DFT results

Compound	Symmetry	Case	Method	Remark	Result	expt.
rhombohedral Zr2NbB6	R-3m, no. 166	-	LAK	-	mean density of states in a window of roughly ±0.2 eV centred on E_F 0.195 states/eV per atom	-
monoclinic Ti3TaNb2GeSi2	Cm, no. 8	-	HSE06	-	computed band-gap energy 0.00 eV	-
monoclinic Fe10CoPd	C2/m, no. 12	ε_[010] = +2%, uniaxial	r²SCAN	-	mean density of states in a window of roughly ±0.4 eV centred on E_F 0.543 states/eV per atom; near-E_F spin polarization -53.04 %; maximum site-projected spin moment 3.029 Bohr magnetons; energy difference ΔE with respect to the unstrained lattice 1.814 meV/atom; uniaxial stress (tension positive) 2.292 GPa	-
tetragonal Be2SnPbAs4	I-4, no. 82	-	r²SCAN	-	atomic volume 22.8 Å3/atom	-
monoclinic CuBSSe	Cc, no. 9	pressurized to 4 GPa	GGA-PBEsol	-	reciprocal of the direction-averaged inverse hole effective mass 0.341 m0	-
hexagonal Nb4TiC3	P63/mmc, no. 194	pressurized to 16 GPa	GAM	-	atomic volume 12.2 Å3/atom	-
trigonal CrTi2SiC4	P3m1, no. 156	-	PET-OMat-S (machine-learned potential)	-	ΔE_f 0.00 eV atom⁻¹	-
orthorhombic ordered In0.8Ga0.2P0.6As0.4	Imm2, no. 44	-	r²SCAN	-	ΔE_f -0.38 eV atom⁻¹	-
tetragonal YCu2Sn2	P4/nmm, no. 129	(001) in-plane biaxial strain of +1%	r²SCAN	-	lattice constant a 4.385 Å; c 10.63 Å; crystal density 7.369 g/cc; mean nearest-neighbour (NN) spacing 2.697 Å; shortest Sn nearest-neighbour distance 2.483 Å; maximum first-shell bond length around tin 2.638 Å	-
Ru3Rh4Co	Amm2	-	r²SCAN	-	ΔE_f 0.09 eV atom⁻¹	-
tetragonal VTaGe	I4/mmm, no. 139	-	r²SCAN	-	mean density of states in a window of roughly ±0.2 eV centred on E_F 0.757 states/eV per atom	-
hexagonal Al3Y3AgCuZn	P-6, no. 174	-	r²SCAN	-	computed band-gap energy 0.00 eV	-
tetragonal K2GaH5	P4/mmm, no. 123	-	r²SCAN	-	reciprocal of the direction-averaged inverse hole effective mass 0.740 m0; Hill shear modulus 15.44 GPa; VRH Young's modulus 37.54 GPa; stiffness matrix element C11 45.29 GPa; stiffness matrix element C12 0.44 GPa	-
3R-InSe	-	-	r2SCAN+D3(BJ)	-	crystal density 5.444 g/cc; mean nearest-neighbour (NN) spacing 2.643 Å; lattice constant a 4.023 Å; c 25.31 Å; smallest separation between any indium atom and another atom 2.643 Å	density = 5.59 g/cm³ (rhombohedral), a = 4 Å (rhombohedral, X-ray diffraction)
rhombohedral CdScSbS	R3m, no. 160	lattice fixed to that of CdInSbS	GGA-PBEsol	-	mean nearest-neighbour (NN) spacing 2.574 Å; ⟨d_NN⟩ (Sc site, 4-fold coordination) 2.699 Å	-
cubic Cu7Pb	Fm-3m, no. 225	-	r²SCAN	-	ΔE_f 0.19 eV atom⁻¹	-
La5AgS8	I-4	-0.8% biaxial strain in the (100) plane	r²SCAN	-	energy difference ΔE with respect to the unstrained lattice 1.306 meV/atom; average in-plane stress (tensile positive) -1.081 GPa	-
cubic Rb2UBr6	Fm-3m, no. 225	(001) in-plane biaxial strain of +1.5%	PET-OMat-S (machine-learned potential)	-	energy difference ΔE with respect to the unstrained lattice 0.640 meV/atom; average in-plane stress (tensile positive) 0.165 GPa	-
Hf6TiMnPd4	I4mm	+4.5% shear strain between [110] and [001]	PET-OMat-S (machine-learned potential)	not the ground state	energy difference ΔE with respect to the unstrained lattice 6.978 meV/atom; shear stress 2.735 GPa	-
trigonal Mg3Pd4In2	P-3m1, no. 164	-	HSEsol	-	atomic volume 16.6 Å3/atom	-
cubic AuRh7	Fm-3m, no. 225	ε_[110] = -1.2%, uniaxial	GGA-PBEsol	-	atomic volume 13.8 Å3/atom	-
Ca5B3O9F	Cm	+2.25% shear strain between [100] and [010]	GGA-PBEsol	-	energy at which optical absorption first reaches 10 per micrometre 6.173 eV; optical reflectivity at a wavelength of 589 nm 7.991 %; optical constant n at 589 nm 1.788; imaginary refractive index (589 nm) 0.000; optical constant n at 193 nm 2.406; imaginary refractive index (193 nm) 0.277	-
orthorhombic AlNi5	Cmmm, no. 65	-	GGA-PBEsol	-	net magnetic moment μ 0.20 μB per atom	-
rhombohedral V2Mn3CoPb2	R3m, no. 160	-	GGA-PBEsol	-	bulk modulus B_0 198 GPa	-